1. calcium stannate (10-14) [R-3] deposited on lanthanum oxide (110) [Ia-3]: r2SCAN+rVV10 W_sep 1.51 J/m^2, shortest nearest-neighbour distance across the interface 2.05 Å, dipole potential step across the interface 1.90 eV
2. ThIr5(0001) [P6/mmm] deposited on gallium(II) sulfide (0001) [P63/mmc]: r2SCAN+rVV10 (remark: this method failed a lab check: work of separation) W_sep 1.35 J/m^2
3. P-3m1 La2O2Se(0001) on C2/m As2Te3(001): r2SCAN+rVV10 W_sep 0.43 J/m^2, shortest nearest-neighbour distance across the interface 2.76 Å, dipole potential step across the interface -0.36 eV
4. tungsten carbide (10-10) [P-6m2] deposited on manganese aluminum (101) [P4/mmm]: r2SCAN+rVV10 W_sep 4.36 J/m^2, shortest nearest-neighbour distance across the interface 1.89 Å, contact potential difference (CPD) 0.71 eV
5. P-3m1 Ta2C(0001) on P-6m2 LiPd(0001): r2SCAN+rVV10 W_sep 4.35 J/m^2, shortest nearest-neighbour distance across the interface 2.53 Å, contact potential difference (CPD) -0.18 eV
6. HfPdSn(110) [F-43m] deposited on osmium diantimonide (110) [Pnnm]: r2SCAN+rVV10 W_sep 2.07 J/m^2, shortest nearest-neighbour distance across the interface 2.50 Å, dipole potential step across the interface 0.03 eV
7. lithium phosphide (10-11) [P63/mmc] deposited on bismuth oxyselenide (112) [I4/mmm]: r2SCAN+rVV10 W_sep 1.29 J/m^2, shortest nearest-neighbour distance across the interface 1.85 Å, dipole potential step across the interface -0.82 eV
8. NbPd3(101) [I4/mmm] deposited on hafnium disulfide (0001) [P-3m1]: r2SCAN+rVV10 (remark: this method failed a lab check: work of separation) W_sep 1.85 J/m^2
9. iridium(100) [Fm-3m] deposited on lead sulfide (100) [Fm-3m]: r2SCAN+rVV10 (remark: this method failed a lab check: work of separation) W_sep 2.30 J/m^2
10. C-ended molybdenum monocarbide (0001)/silver(111) interface: r2SCAN+rVV10 W_sep 2.87 J/m^2, work of adhesion (lesser of the work of separation and twice the metal surface energy) 2.48 J/m^2, equilibrium wetting angle θeq 0 °, interfacial distance 1.68 Å
11. cadmium tin arsenide (110) [I-42d] deposited on cadmium tin phosphide (110) [I-42d]: r2SCAN+rVV10 W_sep 1.51 J/m^2, smallest atom-to-atom distance between the two slabs 2.52 Å, potential energy step across the interfacial dipole layer -0.12 eV
12. beryllium oxide (10-10) [P63mc] deposited on germanium dioxide (101) [P42/mnm]: r2SCAN+rVV10 W_sep 1.92 J/m^2, shortest nearest-neighbour distance across the interface 1.59 Å, dipole potential step across the interface -0.51 eV
13. HfRu(110) [Pm-3m] deposited on potassium zinc fluoride (110) [Pm-3m]: r2SCAN+rVV10 (remark: this method failed a lab check: work of separation) W_sep 1.86 J/m^2
14. SrN6(011) [Fddd] deposited on cuprous oxide (110) [Pn-3m]: r2SCAN+rVV10 W_sep 0.67 J/m^2, shortest nearest-neighbour distance across the interface 1.83 Å, dipole potential step across the interface -0.12 eV
15. zinc aluminate (100) [Fd-3m] deposited on Mg2NF(001) [I41/amd]: r2SCAN+rVV10 W_sep 2.08 J/m^2, shortest nearest-neighbour distance across the interface 1.92 Å, dipole potential step across the interface 2.12 eV
16. barium nickelate (10-10) [P63/mmc] deposited on sodium bismuthate (0001) [R-3]: r2SCAN+rVV10 W_sep 0.95 J/m^2, shortest nearest-neighbour distance across the interface 2.21 Å, dipole potential step across the interface -0.36 eV
17. tantalum hemicarbide (0001) [P-3m1] deposited on lanthanum oxide (0001) [P-3m1]: r2SCAN+rVV10 (remark: this method failed a lab check: work of separation) W_sep 1.88 J/m^2
18. Mo-ended trimolybdenum silicide (110)/rhenium(0001) interface: r2SCAN+rVV10 W_sep 5.03 J/m^2, work of adhesion (lesser of the work of separation and twice the metal surface energy) 5.03 J/m^2, equilibrium wetting angle θeq 55 °, interfacial distance 1.87 Å
19. scandium nitride (001)/gold(111) interface: r2SCAN+rVV10 (remark: this method failed its lab check) W_sep 1.15 J/m^2, work of adhesion (lesser of the work of separation and twice the metal surface energy) 1.15 J/m^2
20. PtCoO2(01−12)/ruthenium aluminide (110) interface: r2SCAN+rVV10 (remark: this method failed its lab check) W_sep 2.92 J/m^2, work of adhesion (lesser of the work of separation and twice the metal surface energy) 2.92 J/m^2, equilibrium wetting angle θeq 85 °
21. lanthanum aluminate (110) [Pm-3m] deposited on indium arsenide (110) [F-43m]: r2SCAN+rVV10 W_sep 0.53 J/m^2, shortest nearest-neighbour distance across the interface 2.15 Å, dipole potential step across the interface -0.35 eV
22. P63/mmc BN(0001) on P21/c LaVO4(011): r2SCAN+rVV10 W_sep 0.23 J/m^2, shortest nearest-neighbour distance across the interface 2.53 Å, dipole potential step across the interface -0.22 eV
23. zinc germanium arsenide (100) [I-42d] deposited on germanium(100) [Fd-3m], fit 2: r2SCAN+rVV10 W_sep 1.37 J/m^2, smallest atom-to-atom distance between the two slabs 2.46 Å, potential energy step across the interfacial dipole layer 0.27 eV
24. Fd-3m LuIr2(110) on Fm-3m Na2O(110): r2SCAN+rVV10 (remark: this method failed a lab check: work of separation) W_sep 2.22 J/m^2